DFT results

Formula & Space group & Case & Theory & Remark & Calculated bandgap energy [eV] & expt. \\
\hline
defect chalcopyrite zinc aluminum selenide & - & -2% uniaxial strain parallel to [001] & HSE06@PBE & - & 3.0 & unstrained ZnAl2Se4 (I-4): band gap 3.68 eV (single crystal, 10 K, direct, from A exciton series limit, E||c, excitonic reflection spectra) \\
AlGaN$_2$ & P3m1 & biaxial ε$_∥$ = -2%, (0001) plane & GW (G0W0@PBE) & - & 4.4 & - \\
SnAl & P-6m2 & -3% uniaxial strain parallel to [0001] & PBE & - & 0.0 & - \\
orthorhombic ZnSiN2 & Pna21 & +6.75% shear strain between [010] and [001] & HSE06@PBE & - & 4.5 & - \\
YNbN2S & P-6m2 & +1% uniaxial strain along [0001] & PBE0@PBE & - & 1.7 & - \\
CrTiN & P3m1 & - & RPBE & - & 0.0 & - \\
Mn$_2$SrBaO$_6$ & P-6m2 & - & PBE0 & not the ground state & 3.5 & - \\
Hg$_4$TeO$_7$ & F-43m & - & PBE+rVV10L & - & 0.0 & - \\